First-principles data

[PBEsol] Sn-substituted Pbca Hf0.5Zr0.5O2 (antipolar orthorhombic), Sn/(all cations) = 6.25%, lattice-matched to the polar phase's (111) plane under +2% biaxial strain, own minimum-energy orientation, cation disorder from a single Hf15Zr15Sn2O64 SQS (remark: not checked against measurements): ΔE relative to the polar Pca2_1 film = 2.9 meV per formula unit
[r2SCAN+rVV10] unsupported (101) nanosheet comprising 5 cationic layers of t-HfO2 (P42/nmc), orientation given for a 3.6 × 3.6 × 5.2 Å bulk cell, 1 × 2 nitrogen atoms replacing 1 × 3 oxygen atoms per 45 Å² cell on each face (remark: not checked against measurements; the bare film is only metastable; it may have no barrier to the lower form; only metastable): oxygen-to-nitrogen exchange reaction energy of the bare film with NH3, evolving H2O, per 3 O replaced by 2 N (negative when favoured) = 5.294 eV, Δ(E_vac − E_VBM) relative to the bare film (bulk VBM, mean of the two faces) = -0.50 eV
[r2SCAN] palladium silicide (space group P-62m), free-standing wire, 1.24 nm across and running along [0001],, 30 atoms per unit cell, composition Pd20Si10: fractional coordination loss 1 − ⟨Z⟩/Z_bulk of the ideal cut (neighbors within 3.06 Å) = 21 %, share of atoms with fewer nearest neighbours than in the bulk (ideal cut) = 57 %
[rev-vdW-DF2] decomposition of Si3H8* to SiH3SiH2SiH2* + H* over silicon-terminated NiSi2(111) with preadsorbed chlorine (8.7 atoms/nm²), A = 1.15 nm² (remark: this method missed its lab check on clean surfaces' barriers; the surface itself rearranges; the layer rearranges into a higher form than its reference, and a lower one may exist): activation barrier relative to the adsorbed reactant = 1.58 eV, reverse barrier referenced to the products adsorbed separately = 0.82 eV, transition-state energy relative to the gas-phase reactant = 1.21 eV, transition-state destabilization relative to the clean surface, both energies referenced to the gas (positive = less stable) = 1.00 eV
[r2SCAN molecular dynamics] SiC (space group P63mc), recoiling Si atom, 4H polytype, on one of the polytype's inequivalent sites, bonded to 4 C, 192-atom cell at 0 K, kicked about 3° off [0001], 3° from pointing at a bonded neighbour, on a line that passes 0.1 Å from the C atom 1.9 Å ahead, one trajectory after a recoil of 61.6 eV: primary knock-on atom (PKA) kinetic energy Ek at a simulation time of 3.29 fs = 49.29 eV, primary knock-on atom (PKA) kinetic energy Ek at a simulation time of 4.99 fs = 27.45 eV, primary knock-on atom (PKA) kinetic energy Ek at a simulation time of 7.29 fs = 9.14 eV, primary knock-on atom (PKA) kinetic energy Ek at a simulation time of 10.86 fs = 4.63 eV, primary knock-on atom (PKA) kinetic energy Ek at a simulation time of 16.66 fs = 2.73 eV, primary knock-on atom (PKA) kinetic energy Ek at a simulation time of 24.48 fs = 1.41 eV
[PBEsol] bare Ge(100), with buckled dimers (p(2×2)), band of the antisymmetric deformation of CH3 bonded to N (mixed with the antisymmetric deformation of CH3 bonded to C; scissor of CH2 bonded to C and N; 7 modes per cell) at the reacting site after the step Hf(NEtMe)4 → Hf(NEtMe)3* + NEtMe*, 1.3 nm² cell (remark: not checked against measurements; another conformer than in r2SCAN+rVV10; the product may have lower forms): IR intensity per cell with the field normal to the surface = 3.8 km/mol
[HSE06 on r2SCAN+rVV10 geometries] layered hexagonal (held flat) AlN with Mg on 12.5% of the cation sites and Zr on 12.5% of the cation sites, with the dopants confined to every second basal plane, relaxed lattice, Al36Mg6Zr6N48 simulation cell (remark: not checked against measurements): ΔE relative to wurtzite = 145.6 meV per formula unit
[rev-vdW-DF2] hydroxylated (101) face of α-cristobalite SiO2 with 4.9 OH nm⁻² present as single silanols, band of the bend of OH bonded to Si (mixed with the Si-O stretch of OH bonded to Si; the lower in wavenumber of 2 such; 3 modes per cell) at the reacting site after the step Hf-O-H* + TiCl4 → Hf-O-TiCl3* + HCl (earlier: HfCl4 binds at O-H and loses Cl as HCl, then H2O replaces the grafted group's Cl with OH, releasing HCl (three times)), simulation cell of 1.6 nm² (remark: not checked against measurements; the product may have lower forms): IR intensity per cell with the field normal to the surface = 110 km/mol
[r2SCAN] Ga-Zn-O in the amorphous phase (Ga:Zn at. ratio 5:1), H atom (neighbours Zn at 1.74 Å (which has 4 O), Ga at 2.03 Å (3 O); nearest O at 2.48 and 2.61 Å; H at 1.82 Å) with the most spin in its sphere at an O vacancy holding two H (charge +1; as two H on metals; the missing O was bonded to 2 Ga and 1 Zn; nearest metals Ga at 1.8 Å, Ga at 2.2 Å, Zn at 2.3 Å, Ga at 2.9 Å and Ga at 3.2 Å) (remark: a learned potential made the glass; the structure isn't a minimum in HSE06; this form is never the stable one in HSE06): isotropic hyperfine constant A_iso of ¹H = 953 MHz, weakest principal hyperfine coupling to the hydrogen-1 nucleus = 949 MHz, ¹H A-tensor principal value (middle by absolute value) = 953 MHz, largest-magnitude principal value of the ¹H hyperfine tensor = 956 MHz
[RPBE] indium arsenide (space group F-43m), (111)[11-2] shear at a constant hydrostatic pressure of 8 GPa, other stress components relaxed, stress and strain relative to the hydrostatic state: true shear stress at a shear strain of 1.4% = 0.25 GPa, true shear stress at a shear strain of 3.5% = 0.59 GPa, true shear stress at a shear strain of 7% = 1.09 GPa, true shear stress at a shear strain of 10.5% = 1.47 GPa, true shear stress at a shear strain of 14% = 1.76 GPa, true shear stress at a shear strain of 17.5% = 1.96 GPa
[r2SCAN+rVV10] Ru(0001) surface with a (2×2) overlayer of O in hcp hollows at 0.25 ML coverage, band of the rock of CH3 bonded to N (mixed with the antisymmetric N-C stretch of CH3 bonded to N; the lower in wavenumber of 2 such; 12 modes per cell) at the reacting site after the step Ti(NMe2)4 → Ti(NMe2)3* + NMe2*, simulation cell of 1.0 nm² (remark: not checked against measurements; the product may have lower forms): IR intensity per cell with the field normal to the surface = 6.1 km/mol
[optB88-vdW//rev-vdW-DF2] Si2H6* → 2 SiH3* on F-precovered Mo(110) (7.1 F/nm²), A = 1.12 nm² (remark: the same calculation in rev-vdW-DF2 missed its lab check on clean surfaces' barriers; the layer rearranges into a higher form than its reference, and a lower one may exist; no saddle, and the path may rise further): barrier along the proposed path, relative to the gas-phase reactant = -2.85 eV
[optB88-vdW//rev-vdW-DF2] RhCp(CO)2 adsorbed on Rh(211) precovered with 1.7 (Cp) per nm², A = 1.78 nm² (remark: the same calculation in rev-vdW-DF2 missed its lab check on clean surfaces; the layer rearranges into a higher form than its reference, and a lower one may exist; an adsorbate's ring lies on the surface, and has nearly left its metal; a bond is so stretched that an adsorbate may be little more than its pieces; it may split as it lands; the search may have missed a lower arrangement of the layer): change in adsorption energy relative to the clean surface (positive = weaker binding) = 0.64 eV
[PBEsol ΔSCF on r2SCAN+rVV10 geometries] (110) surface of tungsten with a 2×1 superstructure of oxygen in threefold hollows at half-monolayer coverage, C atom (in C3H9Si; bonded to 3 H and Si; one of 3 alike) of reacted SiMe3Cl (split into C3H9Si (on O) and Cl (on W)), θ = 0.88 nm⁻² (remark: not checked against measurements; other products may be lower): C 1s core-level shift relative to C bonded to 3 H and Si in gas-phase SiMe3Cl (adsorbate-free surface's work function added) = -0.92 eV
[HSE06 on r2SCAN geometries] Ga-Zn-O in the amorphous phase (Ga:Zn at. ratio 1:1), Zn atom (bonded to 5 O at 1.98 to 2.25 Å), undefected host, quenched structure no. 4 (remark: such values missed their lab check; a learned potential made the glass): ⁶⁷Zn NQCC (C_Q) = 14.1 MHz
[PBEsol on HSE06 geometries] amorphous SiO2 capped with amorphous Al2O3, interstitial H (charge -1; 2.2 Å into the amorphous Al2O3 from the interface; nearest its centre are H at 0.0 Å, Al at 1.7 Å and Al at 1.9 Å) in a stack (remark: atoms' shifts narrowly missed their lab check; one small model of the interface; includes a wider rearrangement of the stack): defect-induced initial-state Al 2p binding-energy shift for one atom 3.2 Å from the defect center (lower-valued of 2 site types at that distance) = -0.67 eV, initial-state ΔBE(Al 2p) due to the defect (single atom, higher ΔBE of 2 site types 3.2 Å from defect center) = -0.52 eV
[HSE06 on r2SCAN+rVV10 geometries] polar orthorhombic ZrO2 (space group 29) with cation-site Zn at 3.12% and compensating O vacancies on 1.56% of the O sublattice, (111) film, 0% biaxial strain, Zr31ZnO63 SQS cell, homogeneous polarization switching via the tetragonal phase (remark: not checked against measurements): polarisation switching barrier = 28.9 meV per formula unit
[HSE06] La/V co-doped tetragonal HfO2 (P42/nmc) with 9.38% La and 9.38% V on the cation sites, zero pressure, one Hf26La3V3O64 SQS (remark: not checked against measurements; the tetragonal cell is distorted, and is tetragonal only on average): pseudocubic lattice parameter, shortest axis = 5.125 Å, intermediate edge length of the pseudocubic cell = 5.147 Å, longest pseudocubic lattice constant = 5.233 Å
[rev-vdW-DF2] the reaction SiCl2F2* → SiCl2F* + F* on Co/Si-terminated CoSi2(110) (remark: this method missed its lab check; DFT didn't follow the whole path): activation barrier relative to the adsorbed reactant = 0.87 eV, transition-state energy relative to the gas-phase reactant = 0.53 eV
[HSE06] B on Si's site with added H near the interface of SiO2 on Si(001) (model 3), 7.7 Å into the Si from interface 1 (remark: one site in one model; the passivant doesn't stay bonded at the defect; its depth differs with its charge): total spin magnetization in charge state -2 = 0.00 μ_B
[r2SCAN+rVV10] polar orthorhombic ZrO2 (space group 29) with cation-site Lu at 6.25% and compensating O vacancies on 1.56% of the O sublattice, (111) film, 0% biaxial strain, Zr30Lu2O63 SQS cell, homogeneous polarization switching via the tetragonal phase (remark: not checked against measurements): polarisation switching barrier = 31.1 meV per formula unit, energy of the switched state relative to the initial state, with the dopant sites unchanged = 8.7 meV per formula unit, Ps along c (ΔP/2) = 48.8 μC cm⁻², spontaneous polarization along the film normal = 28.4 μC cm⁻²
[DD-PBE0 on HSE06 geometries] hafnon (hafnium silicate), (Y_Hf–Si_Hf) defect complex, charge -2, spin 1/2, about C1 symmetry, nucleus: O with 1 Si at 1.60 Å and 1 Hf at 2.13 Å, 2.48 Å from the atom with the most spin: isotropic part of the ¹⁷O hyperfine tensor = -76.3 MHz, ¹⁷O dipolar hyperfine coupling T (A∥ = a_iso + 2T) = -6.38 MHz, ¹⁷O nuclear quadrupole coupling e²Qq/h = -2.57 MHz, Voronoi spin population of the atom = 0.056 electrons
[r2SCAN] molybdenum phosphide (space group P-6m2), point defect Ti_i (remark: not checked against measurements): E_sol(Ti) vs. bulk Ti = 5.58 eV
[HSE06 ΔSCF on r2SCAN+rVV10 geometries] Si(100)-(2×1), with one F on each dimer atom, F atom (bonded to Si of the surface) of reacted hexafluorobutadiene (split into C4F5 (on Si) and F (on Si)), coverage 0.85 per nm² (remark: its lab check passed, but had no case like this; other products may be lower): binding energy Eb of the fluorine 1s level with respect to the vacuum level of the surface without adsorbates (calibrated to one measured line) = 692.29 eV